Computed values

4H-silicon carbide, tantalum incorporated on the silicon sublattice, on the quasi-cubic site of Si, net spin 0 μB at charge +1 and 1 μB at charge 0 by DD-r2SCAN (remark: from an extrapolated curve; such barriers missed their lab check, and real ones can be far lower) -> classical barrier for electron capture at charge state +1 (configuration-coordinate diagram) 0.24 eV
monoclinic hafnia (space group P2_1/c), interstitial oxygen, net spin 1 μB at charge +1 and 0 μB at charge 0 by HISS (remark: one vibration describes it poorly; the host also self-traps holes; such barriers missed their lab check, and real ones can be far lower) -> classical hole-capture energy barrier from the crossing of the configuration-coordinate curves, initial charge 0 0.02 eV, Eb (Marcus), hole capture, q = 0 0.02 eV
c-silicon, gallium–vacancy complex (Ga(Si)–V(Si)), net spin 1 μB at charge 0 and 2 μB at charge -1 by HSE06 (remark: the spin is unsure; from an extrapolated curve; such barriers missed their lab check, and real ones can be far lower) -> classical hole-capture energy barrier from the crossing of the configuration-coordinate curves, initial charge -1 0.74 eV
β-silicon nitride, platinum incorporated on the silicon sublattice, net spin 1 μB at charge -1 and 0 μB at charge -2 by r2SCAN (remark: the spin is unsure; from an extrapolated curve; such barriers missed their lab check, and real ones can be far lower) -> classical hole-capture energy barrier from the crossing of the configuration-coordinate curves, initial charge -2 0.88 eV
m-zirconium dioxide, cobalt incorporated on the zirconium sublattice, net spin 4 μB at charge -1 and 3 μB at charge -2 by HISS (remark: the host also self-traps holes; from an extrapolated curve; such barriers missed their lab check, and real ones can be far lower) -> classical hole-capture energy barrier from the crossing of the configuration-coordinate curves, initial charge -2 0.43 eV
zinc-blende SiGe (space group F-43m), vacancy of Si, an ordered alloy, net spin 2 μB at charge -2 and 1 μB at charge -3 by DD-r2SCAN (remark: the spin is unsure; such barriers missed their lab check, and real ones can be far lower) -> classical barrier for electron capture at charge state -2 (configuration-coordinate diagram) 0.02 eV, Marcus electron-capture barrier, q = -2 0.02 eV, Eb (Marcus), hole capture, q = -3 1.76 eV
bixbyite indium(III) oxide (space group Ia-3), vacancy–vacancy complex (V(O)–V(O)), net spin 1 μB at charge +3 and 0 μB at charge +2, in a metastable form at charge +3 by HSE06 (remark: one charge is never the lowest (negative U); the pair isn't bound at some charges; from an extrapolated curve; such barriers missed their lab check, and real ones can be far lower) -> classical barrier for electron capture at charge state +3 (configuration-coordinate diagram) 0.25 eV
InGaZnO4 (space group P2/m), vacancy of In, with its cations ordered, on the In site with 6 O neighbours at a mean 2.19 Å, net spin 2 μB at charge -1 and 1 μB at charge -2 by r2SCAN (remark: one charge is never the lowest (negative U); from an extrapolated curve; such barriers missed their lab check, and real ones can be far lower) -> classical barrier for electron capture at charge state -1 (configuration-coordinate diagram) 0.44 eV, Marcus electron-capture barrier, q = -1 0.69 eV, classical hole-capture energy barrier from the crossing of the configuration-coordinate curves, initial charge -2 0.01 eV, Eb (Marcus), hole capture, q = -2 0.00 eV